| Compound | Symmetry | Case | Functional | Remark | Result | measured |
|---|---|---|---|---|---|---|
| rhombohedral FePd (iron palladium) | R3̄m | (112̄0) surface, 6.8 Å thick layer | PBE | - | avg. NN distance r_NN 2.574 angstrom; slab thickness between the outermost nuclei 5.434 angstrom; minimum distance between any two atoms 2.462 angstrom | - |
| monoclinic KH₂N | P2₁/m | Nᵢ[0], 32-atom simulation cell, with respect to the elemental phases | PET-OMat-S (machine-learned potential) | - | E_f 1.56 eV | - |
| rhombohedral Bi₂Te₂Se | R3m | Te_Se[0], simulation box of 35 atoms | HSE06@PBE | - | theoretical maximum bandgap in the neighbourhood of the Fermi energy 0.752 eV; theoretical energy gap between occupied and unoccupied states 0.752 eV | Bi2Te2Se (R-3m): band gap = 0.3 eV (n-type) |
| rhombohedral GeSi₃ | R3m | Ga_Si (next to 4 Si), biaxially strained by +1% in the (0001) plane ({111} in cubic notation), 8.33% replaced by gallium | AM05 | - | theoretical energy gap between occupied and unoccupied states 0.000 eV | - |
| trigonal In₂PAs | P3m1 | - | r2SCAN+rVV10 | - | C44 25.07 GPa; Voigt-Reuss-Hill Poisson ratio ν_VRH 0.297; v_L (polycrystal) 4.508 km s⁻¹; v_t (polycrystal) 2.424 km s⁻¹; θ_D^el 269.3 K | - |
| (101̄0) trigonal SnGe surface | P3̄m1 | slab thickness 7.4 Å, H-passivated | revPBE+D3(BJ) | - | average DOS within approximately ±0.2 eV of the Fermi level 0.050 states/eV per atom | - |
| sapphire (alumina) | - | (101̄1) surface, 6.0 Å thick layer | PBE | - | surface energy σ 1.10 J/m2 | Al2O3 (R-3c): mean surface energy = 1 J/m² (from equilibrium with liquid nickel, sessile drop) |
| (110) L10 FeNi surface | P4/mmm | 3.5 Å thick layer | r2SCAN | - | net magnetization 1.90 μB/atom | - |
| trigonal TaSi₄C₅ | P3m1 | N_C (site 3 of 5), 1 out of 20 | r2SCAN | - | lattice constant a 3.122 angstrom; cell parameter along the c axis 13.12 angstrom; ⟨d⟩ from the doped site to its 4 NNs 1.975 angstrom; change in average atomic volume -0.582 % | - |
| (001) monoclinic SnGeO₄ surface | P2₁/c | 9.8 Å thick layer | PBE+D3(BJ) | doubtful: it includes the strain energy of another functional's geometry | surface energy σ 1.63 J/m2 | - |
| (112̄0) rhombohedral Al₂PAs surface | R3m | 9.9 Å thick layer | rSCAN | doubtful: it includes the strain energy of another functional's geometry | surface energy σ 0.93 J/m2 | - |
| (101̄0) trigonal CoNi₂Si₆ surface | P3̄m1 | 13.0 Å thick layer | LDA | - | average DOS within approximately ±0.2 eV of the Fermi level 0.307 states/eV per atom | - |
| trigonal CdZn₃S₂Se₂ | P3m1 | In_Zn (site 1 of 3), 16.7% In doping | PBEsol | - | theoretical energy gap between occupied and unoccupied states 0.000 eV | - |
| cubic CaCl₂ (calcium chloride) | Fm3̄m | Vac_Ca[0], Cl-rich case, periodic cell with 24 atoms | LAK | doubtful: it includes the strain energy of another functional's geometry | E_f 2.19 eV | - |
| monoclinic NbWS₄ | Cm | - | rev-vdW-DF2 | - | average DOS within approximately ±0.2 eV of the Fermi level 0.461 states/eV per atom | - |
| Co4Cu5Si3 | P-43m | - | PBE | - | volume 13.3 Å³ per atom | - |
| monoclinic Si₆CN₇ | Pm | intermediate pair | SevenNet-l3i5 (machine-learned potential) | - | pair interaction energy (negative = attractive) -0.201 eV | - |
| WGeSi | I4mm | (110) surface, 9.2 Å film | PBEsol | - | average DOS within approximately ±0.2 eV of the Fermi level 0.588 states/eV per atom | - |
| orthorhombic FeAs₂ (iron diarsenide) | Pnnm | (100) surface, 7.9 Å thick layer | PBE0 | - | theoretical direct band gap 0.418 eV | - |
| trigonal HfWN₂ | P3 | Vac_Hf[0] (6-fold site), simulation box of 36 atoms | PBE | - | mean radial displacement of the defect's first coordination shell (positive outward) 0.056 angstrom; largest displacement magnitude among host-lattice atoms 0.162 angstrom | - |
| cubic Ti (titanium) | Fm3̄m | Vac_Ti[0], 27-atom simulation cell, with respect to the elemental phases | r2SCAN | - | E_f 2.21 eV | Ti (P63/mmc): vacancy formation energy = 1.27 eV |
| (001) B20 RuGe surface | P2₁3 | 7.2 Å thick layer | PBE | doubtful: it includes the strain energy of another functional's geometry | surface energy σ 1.60 J/m2 | - |
| trigonal Cd₃S₂Se | P3m1 | Vac_S[0] (site 2 of 2), 24-atom simulation cell, with respect to the elemental phases | MACE-MPA-0 (machine-learned potential) | - | E_f 2.59 eV | - |
| monoclinic HfSSe | C2/m | sheet, 1 ML | r2SCAN+D3(BJ) | - | cleavage energy E_cl 0.32 J/m2 | - |